First-principles data

Within r²SCAN+rVV10//rev-vdW-DF2, the reaction AlHF2* → AlF2* + H* on Al-terminated RuAl(100) (remark: the same calculation in rev-vdW-DF2 missed its lab check) is found to have an activation barrier relative to the adsorbed reactant of 1.39 eV and a transition-state energy relative to the gas-phase reactant of -1.35 eV.

RhO(CH₂CHCH₂)(a) → Rh(CH₂CHCH₂)(a) + O(a) on the Rh(111) facet was studied in r²SCAN+rVV10//rev-vdW-DF2 (remark: the same calculation in rev-vdW-DF2 missed its lab check; the slab's lower magnetic state isn't used), where its activation barrier relative to the adsorbed reactant equals 0.15 eV.

CH₂C(a) → CHC(a) + H(a) on the Mo(110) facet was studied in rev-vdW-DF2 (remark: this method missed its lab check; the saddle is mainly another motion than the bond's breaking), where its activation barrier relative to the adsorbed reactant equals 0.10 eV.

CH₃NH(a) → CH₂NH(a) + H(a) on the Co(0001) facet was studied in RPBE//rev-vdW-DF2, where its activation barrier relative to the adsorbed reactant equals 0.84 eV.

SiFCH₃* → CH₃* + SiF* on Si-terminated PtSi(011) (b < a < c) was studied in r²SCAN+rVV10//rev-vdW-DF2 (remark: the same calculation in rev-vdW-DF2 missed its lab check), where its activation barrier relative to the adsorbed reactant equals 1.08 eV.

Within r²SCAN+rVV10//rev-vdW-DF2, the reaction Ru(dmbd)(CO)3* → Ru(CO)3* + dmbd* on Ru(10-15) (dmbd: 2,3-dimethylbutadiene) (remark: the same calculation in rev-vdW-DF2 missed its lab check; the path may rise further; it probably has a faster way to split; only an estimate, as no saddle converged) is found to have an activation barrier relative to the adsorbed reactant of 0.88 eV and a transition-state energy relative to the gas-phase reactant of -3.89 eV.

the reaction Mo(HF)(NH)F5* → Mo(NH)F5* + HF* on Mo/N-terminated β-Mo2N(001) was studied in RPBE//rev-vdW-DF2 (remark: a bond is so stretched that an adsorbate may be little more than its pieces; only an estimate, as no saddle converged), where its activation barrier relative to the adsorbed reactant equals 0.01 eV.

Within r²SCAN+rVV10//rev-vdW-DF2, the reaction CH2N* → CH2* + N* on Ni/Si-terminated NiSi(111) (remark: the same calculation in rev-vdW-DF2 missed its lab check) is found to have an activation barrier relative to the adsorbed reactant of 1.64 eV.

Within rev-vdW-DF2, the dissociation step CCHCHC(ad) → CHCHC(ad) + C(ad) on a C54-TiSi₂(131) slab terminated by Si and Ti atoms (lattice constants a < b < c) (remark: this method missed its lab check; the saddle has no imaginary mode on a rigid slab; the barrier may be too low, as DFT didn't follow the whole path) is found to have an activation barrier relative to the adsorbed reactant of 1.60 eV.

Within rev-vdW-DF2, CHCC(C)CHCHC(a) → CCHCHC(C)CC(a) + H(a) on the Ir(211) facet (remark: this method missed its lab check) is found to have an activation barrier relative to the adsorbed reactant of 0.92 eV.

scission of chemisorbed CH₃ into adsorbed CH₂ and adsorbed H on CsCl-type RuSi(110) with Ru/Si termination was studied in rev-vdW-DF2 (remark: this method missed its lab check), where its activation barrier relative to the adsorbed reactant equals 0.70 eV.

ligand dissociation (Al(N(CH₃)₂)3I* → Al(N(CH₃)₂)2I* + N(CH₃)₂*) on the Al/Sc termination of Al₃Sc(111) was studied in RPBE//rev-vdW-DF2, where its activation barrier relative to the adsorbed reactant equals 0.67 eV.